Formula  Case  Method  Remark  Result
pristine (010) facet of β-phase Ga2O3  As atom (in AsH2; bonded to 2 H, and to 2 Ga of the surface) of reacted AsH3 (split into AsH2 (on Ga) and H (on O)), adsorption density 0.73 nm⁻²  PBEsol ΔSCF on r2SCAN+rVV10 geometries  not checked against measurements; the surface is metastable, as it has a lower form; other products may be lower  XPS chemical shift of As 3d5/2 vs. As bonded to 3 H in AsH3(g) -0.62 eV
uncovered (111) face of copper  As atom (bonded to 3 N, and to Cu of the surface) of intact adsorbed As(NMe2)3, adsorption density 1.14 nm⁻²  r2SCAN ΔSCF on r2SCAN+rVV10 geometries  not checked against measurements  core-level As 3d5/2 binding-energy shift (relative to As bonded to 3 N in gaseous As(NMe2)3, after adding the adsorbate-free surface's work function) -0.05 eV; initial-state part of the As 3d5/2 shift (relative to As bonded to 3 N in gaseous As(NMe2)3, after adding the adsorbate-free surface's work function) 2.48 eV; final-state (screening) part of the As 3d5/2 shift (relative to As bonded to 3 N in gaseous As(NMe2)3, after adding the adsorbate-free surface's work function) -2.53 eV
bare InAs(110)  surface As atom (bonded to 3 In, and to Hf of the adsorbate; 0.2 Å below the adsorbate-free surface's top heavy atom) beside the adsorbed product of the step Hf(NMe2)4 → Hf(NMe2)3* + NMe2*, coverage 0.64 per nm²  HSE06 ΔSCF on r2SCAN+rVV10 geometries  its lab check passed, but had no case like this; the product may have lower forms  binding energy offset of the arsenic 3d5/2 photoemission peak from the substrate's own peak -0.02 eV